Computed values

Q: What does r²SCAN+rVV10 give for Al2CdSiN4 (Pmn2_1)?
A: The formation energy per atom is -1.21 eV atom⁻¹.